DFT results

Crystal; Space group; Case; Method; Remark; Result
ferroelectric orthorhombic hafnia; -; tantalum-for-hafnium substitution; r2SCAN with HSE06 band edges; further charges may be stable; "zero-phonon line for hole capture in charge state 0 4.60 eV; Franck–Condon shift for hole capture at charge 0 0.91 eV; mean phonon energy ħω for hole capture at q = 0 76 meV; S (Huang–Rhys, lower bound) for h⁺ capture at q = 0 12.0; classical barrier for nonradiative hole capture in charge state 0 3.76 eV; luminescence band maximum for radiative capture of a hole by the defect with charge 0 3.69 eV"
ZrPdCuSi2; I-4m2; dilute limit of Sb doping; DFT-r2SCAN; "it replaces Si; with a chemical potential of -0.35 eV for the replaced atom"; heat of solution ΔH_sol from the pure element 1.28 eV
BaCu6Ge2S8; Pbcm; nitrogen-for-sulfur substitution, Wyckoff 4d, x = 0.42, y = 0.77, z = 0.25; DFT-HSE06; further charges may be stable; "(0/-) defect level above the top of the valence band 0.30 eV; (0/-) defect level below the bottom of the conduction band 1.79 eV"
Y7ScO12(110) surface; C2/c; YO3 termination above Y2O3, from the bulk band edges; DFT-HSE06; -; ionisation energy 5.73 eV
strontium zinc silicate; P-421m; aluminum-for-zinc substitution, optimal growth conditions for forming the defect; r2SCAN with HSE06 band edges; -; "defect formation energy at the valence band maximum (q = +1) -3.75 eV; defect formation energy at the valence band maximum (q = -1) 7.43 eV"
orthorhombic BaCu2Se2; -; interstitial copper; r2SCAN with HSE06 band edges; -; "unpaired electron count at charge +1 0.00; unpaired electron count at charge 0 1"
Cd4Se3S; Pmn21; indium-for-cadmium substitution, 2a (0, 0.83, 0.48); DFT-HSE06; -; "(+/0) defect level above the top of the valence band 1.70 eV; (+/0) defect level below the bottom of the conduction band 0.02 eV"
zinc blende beryllium sulfide; -; phosphorus-for-sulfur substitution, optimal growth conditions for forming the defect; r2SCAN with HSE06 band edges; -; "defect formation energy at the valence band maximum (q = +1) 1.08 eV; defect formation energy at the valence band maximum (q = 0) 1.34 eV; defect formation energy at the valence band maximum (q = -1) 3.06 eV"
NiS6F2(010) surface; C2/m; F termination above 2 S; r2SCAN+rVV10; -; surface energy per unit area 0.22 J/m2
CoNbO4; C2/m; titanium-for-niobium substitution; DFT-HSE06; -; "(+/0) defect level above the top of the valence band 0.40 eV; (+/0) defect level below the bottom of the conduction band 2.97 eV; (0/-) defect level above the top of the valence band 0.91 eV; (0/-) defect level below the bottom of the conduction band 2.46 eV"
In3TeSe3(11-23) surface; R-3; 2 Se termination above Se; r2SCAN+rVV10; -; direction-averaged surface stress (tensile positive) 0.6 N/m
wurtzite gallium nitride; P63mc; lithium–boron defect pair (Li_{i}–B_{Ga}); DFT-HSE06; -; total magnetization for charge state q = +1 0 Bohr magnetons
sapphire (aluminum oxide); -; hydrogen–zinc defect pair (H_{i}–Zn_{Al}); DFT-HSE06; -; "total magnetization for charge state q = +2 2 Bohr magnetons; total magnetization for charge state q = +1 1 Bohr magnetons; total magnetization for charge state q = 0 0 Bohr magnetons; total magnetization for charge state q = -2 0 Bohr magnetons"
CuAu-I-type MnPd(100) surface; -; Pd termination above Mn and, on the other side, Mn termination above Pd; DFT-r2SCAN; -; "surface energy γ̄ (mean of top and bottom surfaces) 1.92 J/m2; mean surface stress (f_xx + f_yy)/2 (tension positive) 1.1 N/m"
CdZn3Se4; P-43m; cadmium-on-zinc antisite defect, optimal growth conditions for forming the defect; r2SCAN with HSE06 band edges; -; formation energy for E_F in the middle of the band gap 0.04 eV
Nb4CuSi; P4/mcc; dilute limit of Zn doping; DFT-r2SCAN; it replaces Cu; "dissolution enthalpy under solute-saturated conditions 0.00 eV; relaxation volume ΔV_rel 2.0 Å³ per solute atom"